First-principles data

[DFT (r2SCAN)] rhombohedral Ba6RuAu (space group R-3, #148) (remark: metallic, and in good metals electrons carry most of the heat): ratio of bulk to shear moduli (K/G) = 1.73, longitudinal sound velocity vL = 2.19 km/s, transverse sound velocity = 1.25 km/s, average sound speed v_avg = 1.39 km/s, Debye temperature TD = 113 K, minimum phonon thermal conductivity = 0.19 W/m·K
[r2SCAN shifted to the HSE06 gap] hexagonal NaLa2(CO3)3F (space group P-6m2, #187): lowest photon energy with direct absorption coefficient α_dir ≥ 1 μm⁻¹ = 6.40 eV, calculated absorption onset energy minus bandgap = 0.39 eV, lowest photon energy with direct absorption coefficient α_dir ≥ 10 μm⁻¹ = 7.73 eV, direct optical absorption coefficient α at λ = 589 nm = 0.00 per μm, ideal solar cell efficiency for a 0.5 μm thick absorber with direct absorption only = 0.0 %
[DFT (r2SCAN)] PdAu3Al (space group C2/m): real part of the dielectric function at 633 nm = -11, imaginary part of the dielectric constant at a wavelength of 633 nm = 12
[r2SCAN+rVV10] monoclinic C22H26CdN4O6 (space group C2, #5): C 2p orbital occupancy per atom = 2.7, carbon 2p band centre (filled states only, valence band top at zero) = -4.68 eV, O 2p orbital occupancy per atom = 4.7, oxygen 2p band centre (filled states only, valence band top at zero) = -2.92 eV
[r2SCAN+rVV10 shifted to the HSE06 gap] monoclinic C16H13BrO2 (space group P2_1, #4): long-wavelength limit of the optical refractive index n∞ = 1.89, electronic part of the relative permittivity (εel) = 3.56, refractive index at a wavelength of 589 nm = 2.00, Δn(λ → ∞) = 0.550, Δn(589 nm) = 0.744, lowest photon energy with direct absorption coefficient α_dir ≥ 1 μm⁻¹ = 3.46 eV
[DFT (r2SCAN)] tetragonal CoPd3 (space group I4/mmm, #139): ρλ along the worst axis = 11.8 ×10⁻¹⁶ Ω m², spin polarisation of the current = 31 %
[DFT (r2SCAN)] Pa2O4S (space group R-3m): electron effective mass in the ab plane = 7.1 m_e, electron mass parallel to the c-axis = 1.8 m_e
[DFT (r2SCAN)] hexagonal YAu4Sn (space group P6/mmm, #191): average QTAIM atomic volume of Y = 14.6 Å3, average QTAIM atomic volume of Au = 22.1 Å3, average QTAIM atomic volume of Sn = 21.2 Å3
[DFT (r2SCAN)] monoclinic Sc6AsTe3S2 (space group C2/m, #12): bare intraband plasma frequency ħω_p = 2.74 eV, minimum unscreened ħω_p over polarizations = 1.60 eV, position of the lowest plasmon resonance = 17.73 eV, solar-weighted absorptance of an optically thick sample = 56 %, visible light transmittance of a 10 nm film = 47 %, hyperbolic bandwidth = 0.54 eV
[DFT (r2SCAN)] orthorhombic ScAgAl2 (space group Pnma, #62): interband part of Im ε(ω) at a photon energy of 0.5 eV = 50, interband part of Im ε(ω) at a photon energy of 0.75 eV = 36, interband part of Im ε(ω) at a photon energy of 1 eV = 41, interband part of Im ε(ω) at a photon energy of 1.25 eV = 40, interband part of Im ε(ω) at a photon energy of 1.5 eV = 37, interband part of Im ε(ω) at a photon energy of 2 eV = 30
[DFT (r2SCAN)] orthorhombic TaV6Mo5 (space group Cmmm, #65): nearest-neighbour V–Mo distance = 2.61 angstrom, nearest-neighbour Ta–V distance = 2.69 angstrom
[DFT (r2SCAN)] monoclinic Ba2Sr3Sn4 (space group P2_1/c, #14): dNN(Sn–Sn) = 2.90 angstrom, nearest-neighbour Sr–Sn distance = 3.40 angstrom, nearest-neighbour Ba–Sn distance = 3.60 angstrom